With r2SCAN, we obtain for As1 Cu1 Sc2(001) surface (Pmmn, #59) an E_surf of 0.8 J/m^2.

With r2SCAN+U+rVV10, we obtain for Cu1 O5 Si2 (P2/m, #10) a calculated band gap Eg of 2.5 eV.

Calculations on S8 V5(20-21) surface (P3m1, #156) with r2SCAN yield an Ead (intact H2O, r2SCAN) of -0.76 eV.

Calculations on Ag1 Ni1 O4 V1 (R-3, #148) with r2SCAN+rVV10 yield a G of 25 GPa and a Young's modulus of elasticity of 69 GPa.

With r2SCAN, we obtain for Al3 Ni5 Ru1 Te1(001) surface (P4/nmm, #129) (slab: large) an Ead of H using r²SCAN of 0.18 eV, a ΔE_ads(OOH) at the r²SCAN level of 4.79 eV and a r2SCAN adsorption energy of H relative to that of OOH of -4.61 eV.

With r2SCAN, we obtain for Cs1 N12 Ta6 Zr3 (P31m, #157) (non-spin-polarized) a formation energy from the elements of -1.3 eV/atom.

With r2SCAN+rVV10, we obtain for K2 Nb1 O4 Ta1 (Pmma, #51) a cell volume per atom of 12 Å³/atom.

With r2SCAN, we obtain for Ge1 Ti1 V1(001) surface (P4/nmm, #129) an E_surf of 2.0 J/m^2.

With r2SCAN+U, we obtain for Cd2V2O7 (Fd-3m) a magnetic moment per atom of 0.0 Bohr magnetons per atom.

With HSE06, we obtain for Au1 La1 Sn1 (F-43m, #216) a calculated direct band gap of 0.84 eV and a bandgap calculated with spin–orbit coupling (SOC) of 0.16 eV.

With r2SCAN, we obtain for the (01-15) surface of Y2RuIr3 (R-3m) a WF of 3.8 eV.

With r2SCAN, we obtain for Au1 Bi1 In3 Na1 (Cmcm, #63) a magnetic moment per atom of 0.0 Bohr magnetons per atom.